orthorhombic Cr₂TaMoC₄ (space group Pmm2), Pmm2 order with 22% unlike pairs by TM (remark: doubtful: it includes the strain energy of another functional's geometry) → total energy minus that of the Pmm2 configuration in which 44% of pairs are unlike -8.784 meV atom⁻¹
WMo2CrC4 (space group Pmm2), Pmm2 order with 67% unlike pairs by SevenNet-l3i5 (machine-learned potential) → total energy minus that of the Pmm2 configuration in which 44% of pairs are unlike -10.20 meV atom⁻¹